ωB97X-D3(BJ) gives the transition state of the gas-phase protolysis NbH3Cp2 + HCOOH → NbH2(HCOO)Cp2 + H2 (on the S = 0 spin surface) a forming H-H bond distance of 0.78 angstrom and a Mayer bond order (MBO) of the H–H bond being formed of 0.82.
HSE06 hybrid DFT gives F on O's site in amorphous In-Ga-Zn oxide (In:Ga:Zn = 1:3:2) (at an O site originally bonded to Ga at 1.85 Å, In at 2.06 Å, In at 2.12 Å, Zn at 2.47 Å, Fermi level at the conduction band minimum, against ½F2 and ½O2) (remark: a learned potential made the glass; not checked against measurements; one site in one model; it settled at another place or with other bonds) a formation energy at charge +1 of -0.86 eV.
HSE06 (partly with r²SCAN force constants) + T-matrix predicts that the oxygen monovacancy (V_O) in wurtzite beryllium monoxide (P6$_3$mc) (net charge +2 e) (remark: not checked against measurements; the defect's scattering is probably a little low; a charged defect's resonance can depend on the cell's size; a lower structure may have been missed; this charge state may not be the stable one) has a lowest phonon scattering resonance frequency (sharp or broad) from phase-shift analysis of 7.1 THz.
PBEsol on r²SCAN+rVV10 geometries predicts that a ferroelectric Pca2_1 Hf$_{0.5}$Zr$_{0.5}$O$_2$(001) film sandwiched between Ti-terminated TiN(111) electrodes under short-circuit conditions (8 cation planes thick, ordered alloy, rock-salt TiN strained to fit the film, abrupt single-domain model, polarization counted from cubic fluorite, with Zr in place of all the outermost cations at its top interface, polarized away from the top interface) (remark: not checked against measurements; the film became distorted at an interface; the reference film became distorted at an interface) has a Δ(E$_{CBM}$ − E$_F$) at the top interface relative to the stoichiometric termination of 0.05 eV.
r²SCAN-D4//ωB97X-D3(BJ) predicts that the gas-phase abstraction NbH3Cp2 + CH3 → NbH2Cp2 + CH4 (remark: the same calculation in ωB97M-V missed its lab check on transition metals' reaction enthalpies) has a reaction enthalpy ΔH$_r$ (298 K) of -166.8 kJ/mol.
DFT (PBEsol) predicts that BN (P63mc) (wurtzite structure, in shear on (0001) along [2-1-10], other stresses relaxed) (remark: the same calculation in r2SCAN missed its lab check) has an ideal shear strength (first maximum of the true stress) of 72.7 GPa.
DD-RSH-CAM gives Y$_\text{Mg}$ in magnesium aluminium oxide spinel (remark: a lower state may be missing; a further charge may be stable; this method missed its lab check) a lowest value of q among the stable charge states of -1 e.
r²SCAN+rVV10 predicts that Re5/Co(0001) (most stable configuration found, no reaction with the surface) (remark: this method missed its lab check; the program warned about an electronic state) has a binding energy of one atom to the rest of the adsorbed cluster, relative to an isolated adatom (positive if bound) of 1.71 eV.
r²SCAN ΔSCF on r²SCAN+rVV10 geometries predicts that a C atom (bonded to N and 3 C; one of 2 alike) of intact adsorbed SiH2(NHtBu)2 on clean C54-TiSi$_2$(001) slab (surface coverage 0.64 nm⁻²) (remark: not checked against measurements; the thin slab distorts; the surface is metastable, as it has a lower form; at best metastable, as a reacted form is lower; the hole is probably overscreened in this small cell) has a core-level C 1s binding-energy shift (relative to C bonded to N and 3 C in gaseous SiH2(NHtBu)2, after adding the adsorbate-free surface's work function) of -0.76 eV and a final-state (screening) part of the C 1s shift (relative to C bonded to N and 3 C in gaseous SiH2(NHtBu)2, after adding the adsorbate-free surface's work function) of -1.61 eV.
PBEsol on HSE06 geometries predicts that the Hf$_\text{Al}$–S$_\text{N}$ center in wurtzite aluminium nitride (charge +1, spin 1/2, about Cs symmetry, nucleus: N with 4 Al at 1.96 to 1.98 Å and 1 Hf at 2.40 Å, 2.4 Å from the atom with the most spin) has an a$_{iso}$(¹⁴N) of -1.01 MHz, a ¹⁴N anisotropic hyperfine constant b (A∥ = a + 2b) of 0.99 MHz, a ¹⁴N nuclear quadrupole coupling constant of 0.46 MHz and a spin density integrated over the atom's Voronoi cell of 0.032 electrons.
HISS predicts that V_Ga near the Al$_2$O$_3$/In$_{0.5}$Ga$_{0.5}$As(001) interface with As termination (8.4 Å into In$_{0.5}$Ga$_{0.5}$As from interface 2, lower As-terminated (001) In$_{0.5}$Ga$_{0.5}$As against Al$_2$O$_3$, site bonded to 4 As) (remark: one site in one model; a metastable level in HSE06; the defect moves or rebonds away from this site; the same calculation in HSE06 missed its lab check) has a 0/-1 trap level above the In$_{0.5}$Ga$_{0.5}$As valence band edge of 0.69 eV.
r2SCAN meta-GGA predicts that Cd diffusing by the vacancy mechanism in titanium (Ti) (P6$_3$/mmc) (occupying the Ti lattice site, associated with a missing Ti atom) (remark: a structure wasn't relaxed in its final electronic state) has a Cd magnetic moment in the lowest-energy configuration of 0.03 μB, a ground-state relaxation volume of -3.1 Å³ and a closest Cd-Ti contact in the lowest-energy structure of 2.88 angstrom.